First-principles data

When lithium gallium hydride (LiGaH4) (space group I41/a, #88) is calculated with HSE, the calculated minimum direct band gap is 4.89 eV.
When BaC2N2O2 (space group R-3, #148) is calculated with HSE, the calculated minimum direct band gap is 6.05 eV.
When potassium magnesium indium chloride (KMg2InCl6) (space group P21/m, #11) is calculated with HSE06+D3, the calculated minimum direct band gap is 4.46 eV, the density ρ is 2.97 g/cm^3 and the formation energy ΔEcp relative to the most competing phases is 21 meV per atom.
When F2H3NSn (space group Cm, #8) is calculated with HSE06+D3, the calculated minimum direct band gap is 4.68 eV, the density ρ is 3.17 g/cm^3 and the formation energy ΔEcp relative to the most competing phases is 34 meV per atom.
When lead selenide (PbSe) (space group Cmcm, #63) is calculated with HSE, the calculated minimum direct band gap is 1.33 eV. In experiments on PbSe (rocksalt, Fm-3m), the smallest direct gap is 0.29 eV (300 K, direct).
When sodium lithium sulfide (NaLiS) (space group P4/nmm, #129) is calculated with HSE06+D3, the calculated minimum direct band gap is 4.70 eV, the density ρ is 2.15 g/cm^3 and the formation energy ΔEcp relative to the most competing phases is -40 meV per atom.
When KAlSiO4 (space group P31c) is calculated with HSE, the calculated minimum direct band gap is 6.39 eV.
We ran HSE on GeTe (space group Pmc21, #26) and found that its calculated minimum direct band gap is 0.81 eV.
We ran r2SCAN+rVV10 on K4OSb2Sr2 (space group I4/mmm, #139) and found that its calculated minimum direct band gap is 1.56 eV.
We ran HSE on ClGa4P3S (space group Pmn21, #31) and found that its calculated minimum direct band gap is 2.56 eV.
When NaAgBi2S4 (space group R-3m) is calculated with HSE, the calculated minimum direct band gap is 2.08 eV.
When wurtzite-derived Mg2N3Sb (space group Cmc21, #36) is calculated with HSE, the calculated minimum direct band gap is 2.01 eV.
When AsRbSe2 (space group C2/m, #12) is calculated with HSE, the calculated minimum direct band gap is 1.64 eV, the density ρ is 3.74 g/cm^3 and the formation energy ΔEcp relative to the most competing phases is 61 meV per atom.
When CeKNbO6Sr (space group F-43m, #216) is calculated with HSE, the calculated minimum direct band gap is 4.15 eV.
When rubidium gallium tin oxide (RbGaSn2O6) (space group C2/m, #12) is calculated with r2SCAN+rVV10, the calculated minimum direct band gap is 3.11 eV.
We ran HSE on sodium lithium aluminum sulfide (Na4LiAlS4) (space group I222, #23) and found that its calculated minimum direct band gap is 4.20 eV, its density ρ is 2.02 g/cm^3 and its formation energy ΔEcp relative to the most competing phases is 5 meV per atom.